First-principles data

[DFT-PBEsol] MoCuAl2 intermetallic (#123), indium-for-aluminum substitution (In_Al), dopant: In, 6.25%: density of electronic states g(E) within roughly 0.4 eV on either side of the Fermi level = 0.566 states/eV per atom, maximum local spin moment = 0.000 μ_B
[DFT-r2SCAN] Ni5Sn intermetallic (#155), cobalt-for-nickel substitution (Co_Ni) (next to 9 Ni and 3 Sn), 1 out of 20: density of electronic states g(E) within roughly 0.4 eV on either side of the Fermi level = 1.109 states/eV per atom, spin polarization P close to the Fermi level = -48.83 %, total spin magnetic moment of the cell = 7.959 μ_B, maximum local spin moment = 1.684 μ_B
[DFT (LDA)] Ta2Mo2S3Se5 (P3m1), neutral Se vacancy (site 1 of 5), 48-atom cell: density of electronic states g(E) within roughly 0.4 eV on either side of the Fermi level = 0.437 states/eV per atom
[DFT-PBEsol] rocksalt TiC (#225), chromium-for-titanium substitution (Cr_Ti), dopant: Cr, 6.25%: density of electronic states g(E) within roughly 0.4 eV on either side of the Fermi level = 0.289 states/eV per atom
[DFT-r2SCAN] CrIr2Rh intermetallic (#139), neutral missing iridium atom (v_Ir), simulation box of 32 atoms: density of electronic states g(E) within roughly 0.4 eV on either side of the Fermi level = 1.007 states/eV per atom, spin polarization P close to the Fermi level = 6.32 %, total spin magnetic moment of the cell = 14.81 μ_B, maximum local spin moment = 2.584 μ_B
[HISS] HfNiAl5 (P4/mmm), Sc substituting for Hf, 1 in 4: density of electronic states g(E) within roughly 0.4 eV on either side of the Fermi level = 0.263 states/eV per atom
[HSEsol] L10 VIr, antimony-for-iridium substitution (Sb_Ir), 1 out of 16: density of electronic states g(E) within roughly 0.4 eV on either side of the Fermi level = 0.569 states/eV per atom
[HISS] TaW3S8 (Imm2), neutral W vacancy (site 1 of 2), 24-atom cell: density of electronic states g(E) within roughly 0.4 eV on either side of the Fermi level = 0.179 states/eV per atom
[HSE12s] ZrNbSn2S8 (zirconium niobium tin sulfide) (#6): density of electronic states g(E) within roughly 0.4 eV on either side of the Fermi level = 0.188 states/eV per atom
[DFT-r2SCAN] Zr6B2CS3 (#2), bromine-for-sulfur substitution (Br_S) (site 1 of 2), 1 out of 9: density of electronic states g(E) within roughly 0.4 eV on either side of the Fermi level = 0.315 states/eV per atom
[SOGGA] Mg2RuCoSb2 (magnesium ruthenium cobalt antimonide) (#15), neutral ruthenium antisite on the antimony site (Ru_Sb), simulation box of 24 atoms: density of electronic states g(E) within roughly 0.4 eV on either side of the Fermi level = 0.658 states/eV per atom, spin polarization P close to the Fermi level = -1.86 %, total spin magnetic moment of the cell = 3.178 μ_B, maximum local spin moment = 0.817 μ_B
[DFT-r2SCAN] Pd14ZnAl (P4/mmm), Ni substituting for Pd (site 1 of 5), 1 in 28: density of electronic states g(E) within roughly 0.4 eV on either side of the Fermi level = 1.126 states/eV per atom
[AM05] Cr4SnSe8 (chromium tin selenide) (#166): density of electronic states g(E) within roughly 0.4 eV on either side of the Fermi level = 0.518 states/eV per atom, spin polarization P close to the Fermi level = 81.07 %, maximum local spin moment = 2.891 μ_B
[HSE03] WRhCo2 intermetallic (#38), neutral rhodium antisite on the tungsten site (Rh_W) (site 1 of 2), simulation box of 32 atoms: density of electronic states g(E) within roughly 0.4 eV on either side of the Fermi level = 0.469 states/eV per atom, spin polarization P close to the Fermi level = 5.23 %, total spin magnetic moment of the cell = 23.89 μ_B, maximum local spin moment = 1.917 μ_B
[HISS] TaSn2S4Se2 (#164), lead-for-tin substitution (Pb_Sn), 1 out of 8: density of electronic states g(E) within roughly 0.4 eV on either side of the Fermi level = 0.200 states/eV per atom
[DFT-HSE06] Ba2AgCu intermetallic (#2), neutral carbon interstitial defect (C_i), simulation box of 32 atoms: density of electronic states g(E) within roughly 0.4 eV on either side of the Fermi level = 0.589 states/eV per atom
[DFT-r2SCAN] Sr2AuZn3 (Fmmm): density of electronic states g(E) within roughly 0.4 eV on either side of the Fermi level = 0.591 states/eV per atom
[DFT-PBEsol] Ni3Zn2B (nickel zinc boride) (#12), gallium-for-boron substitution (Ga_B), 1 out of 6: density of electronic states g(E) within roughly 0.4 eV on either side of the Fermi level = 0.417 states/eV per atom
[DFT-r2SCAN] KV5S8 (potassium vanadium sulfide) (#12) (remark: doubtful: the average over energy may be far from the value at the Fermi level itself, and can even change the other way): density of electronic states g(E) within roughly 0.4 eV on either side of the Fermi level = 0.403 states/eV per atom, spin polarization P close to the Fermi level = 94.53 %
[DFT-PBEsol] Mn3Co4Si (manganese cobalt silicide) (#139), germanium-for-silicon substitution (Ge_Si), 1 out of 4: density of electronic states g(E) within roughly 0.4 eV on either side of the Fermi level = 0.591 states/eV per atom, spin polarization P close to the Fermi level = 79.56 %, total spin magnetic moment of the cell = 51.98 μ_B, maximum local spin moment = 2.868 μ_B
[HISS] NbReS2Te2 (#44): density of electronic states g(E) within roughly 0.4 eV on either side of the Fermi level = 0.374 states/eV per atom
[DFT-r2SCAN] Ca2MgPt7P3 (calcium magnesium platinum phosphide) (#119), neutral missing platinum atom (v_Pt) (site 4 of 4), simulation box of 26 atoms: density of electronic states g(E) within roughly 0.4 eV on either side of the Fermi level = 0.373 states/eV per atom
[BLYP] ordered YAs0.25P0.5Sb0.25 (#65): density of electronic states g(E) within roughly 0.4 eV on either side of the Fermi level = 0.121 states/eV per atom
[DFT-HSE06] Zr2V3Ir (P63/mmc), neutral V-on-Ir antisite, 36-atom cell: density of electronic states g(E) within roughly 0.4 eV on either side of the Fermi level = 0.755 states/eV per atom